Simulation summary

We ran DFT-HSE06 on the (100) ordered GaAs0.4Sb0.6 surface (I-4m2) (4.2 Å film) and found that its calculated Eg is 1.3 eV.
When the (100) FrCuO2 surface (Cmcm) (5.5 Å film) is calculated with DFT-HSE06, the electron affinity is 1.1 eV.
We ran DFT-r2SCAN on neutral interstitial O in MoPt2 (Cmcm) (36-atom cell) and found that its max. displacement of host atoms is 0.376 angstrom.
We ran HSE06+D3(BJ) on a neutral S-on-Se antisite defect (next to 3 Pt) in SnPt3S4Se4 (P-3m1) (36-atom cell) and found that its calculated widest gap in the density of states around EF is 0.981 eV and its calculated energy gap between occupied and unoccupied states is 0.981 eV.
When Sc substituting for Sr (6-fold site) in Sr2Ta2O7 (Cmcm) (25% Sc) is calculated with DFT-PBEsol, the calculated widest gap in the density of states around EF is 2.716 eV and the calculated energy gap between occupied and unoccupied states is 0.000 eV. When undoped Sr2Ta2O7 (Cmcm) is measured, the band gap is 4.6 eV (powder).
We ran PET-OMAD-S (machine-learned potential) on Zn substituting for Ga (site 1 of 3) in La4Ga3Sn (Pmm2) (1 in 12) and found that its energy of substitution is 0.7 eV.
When IrMoO5 (Amm2) is calculated with DFT-PBEsol, the unit cell dimension a is 3.744 angstrom, the lattice constant b is 3.897 angstrom and the c-axis length is 12.33 angstrom.
When the (100) Li2MgTiO4 surface (I-4m2) (6.0 Å film) is calculated with rigid-ion Morse (force field), the surface energy is 1.1 J m⁻².